First-principles data

formula, space group, theory, remark, formation enthalpy [eV atom⁻¹], measured
WTiS3Te, P3m1, PBEsol, doubtful: it includes the strain energy of another functional's geometry, -0.86, -
orthorhombic InCuHfSe3, Cmcm, PET-OMat-S (machine-learned potential), -, -0.81, -
HfZr2Se3Te3, P31m, rVV10, -, -1.06, -
tetragonal BeAg2GeO4, I-4, HSE06, doubtful: it includes the strain energy of another functional's geometry, -1.37, -
hexagonal SrMgGa4, P-6m2, HSE06, -, -0.35, -
In2Al2PSb3, R3m, HSE06, -, -0.25, -
cubic Ba2AuAs, Fm-3m, PBEsol, -, -0.95, -
trigonal YScZn2Ga2, P-3m1, r2SCAN, -, -0.64, -
rhombohedral MgSnSe2, R-3m, RPA@r2SCAN, doubtful: it includes the strain energy of another functional's geometry, -0.90, -
rhombohedral ordered Sn0.5Ge0.2Si0.3, R3m, LDA, -, 0.17, -
rhombohedral Ba2Al3Ag, R-3m, PBEsol, -, -0.23, -
tetragonal LiYSe2, I41/amd, PBEsol, -, -1.71, -
tetragonal CaCuAl, P4/nmm, PBEsol, -, -0.26, -
SrO2, Cmcm, PBEsol+D3, doubtful: it relaxed to a cell whose proportions differ from the given one's by over 8%, -2.14, SrO2 (I4/mmm): formation enthalpy -641.42 kJ/mol (298 K)
orthorhombic Ba2PtO4, Cmmm, MACE-MPA-0 (machine-learned potential), -, -1.86, -
orthorhombic Mo2InSn3, Fmm2, r2SCAN, -, 0.11, -